DFT results

At the LDA level, a (10-10)-oriented Ir3Ru surface [P6_3/mmc] (9.4-Å-thick slab) shows a calculated VBM–CBM gap of 0.00 eV.
According to AM05, a neutral Pt antisite on the Fe site (next to 13 Fe and 1 Pt) in PtFe8 [I4/mmm] (27-atom simulation cell, Fe-rich chemical potentials) (remark: doubtful: it includes the strain energy of another functional's geometry) has an E_f of -0.59 eV.
At the PBEsol level, V2KCsN4 [I-4m2] shows a mean atomic volume of 17.4 Å³/atom.
At the r²SCAN+SOC level, a neutral Zn-on-Au antisite in Au2Cu3Zn3 [Pmmm] (32-atom cell) shows a D(E) averaged from about 0.4 eV below to about 0.4 eV above EF of 0.265 states/eV per atom.
At the r²SCAN+D3(BJ) level, Sc2I3 [C2/m] shows a unit-cell edge length a of 18.32 Å, a unit-cell edge length b of 3.859 Å and a c of 10.42 Å.
At the HSE06 level, a (110)-oriented film of VTlCs2F6 (~13 Å thick, outermost F replaced by Cl) shows an ionization energy of 6.32 eV.
According to PBEsol, a neutral Sc-on-Y antisite (site 2 of 2) in La2Y3ScTe6 [P-1] (36-atom cell) has a D(E) averaged from about 0.4 eV below to about 0.4 eV above EF of 0.694 states/eV per atom.
According to HSE06, Be at the Zn position (site 5 of 8) in ZnS [P3m1] (1 in every 24 substituted) has a calculated max. energy gap near EF of 3.388 eV and a calculated energy gap between occupied and unoccupied states of 3.388 eV. Experimentally, undoped ZnS (phase not stated) has a band gap of 3.6 eV (300 K).
At the PBEsol level, Ba2SrCaSe2S2 [P2/m] shows a calculated VBM–CBM gap of 1.87 eV.
At the PBEsol+DMFT level, Fe at the Ni position in Ni2Ir3La [P6/mmm] (1 in every 12 substituted) shows a maximum long-time d-shell magnetic moment in the paramagnetic phase of 2.002 Bohr magnetons and a maximum equal-time d-shell moment of 2.462 Bohr magnetons.
At the r2SCAN level, a neutral In antisite on the Y site (14-fold site) in In2RhY6 [P-62m] (supercell of 27 atoms) shows a maximum displacement of a host atom from its unrelaxed position of 0.313 Å.
According to PBEsol, LiKRbAs [P2_1/m] has a mean atomic volume of 31.2 Å³/atom.
At the PBEsol+DMFT level, a neutral Fe vacancy in Pt3Fe [I4/mmm] (supercell of 32 atoms) shows a maximum long-time d-shell magnetic moment in the paramagnetic phase of 2.845 Bohr magnetons and a maximum equal-time d-shell moment of 3.002 Bohr magnetons.
According to HSE06, Ni4W3MoV8 [I4/mmm] has a D(E) averaged from about 0.4 eV below to about 0.4 eV above EF of 0.864 states/eV per atom.
According to r2SCAN, AuAg3 [Pmmn] has a D(E) averaged from about 0.4 eV below to about 0.4 eV above EF of 0.263 states/eV per atom.
According to r2SCAN, a (10-10)-oriented TiMgN2 surface [R-3m] (5.2-Å-thick slab) has an average nearest-neighbour interatomic distance of 1.884 Å, a z_max − z_min of the slab's atomic positions of 6.006 Å and a shortest interatomic distance of 1.738 Å.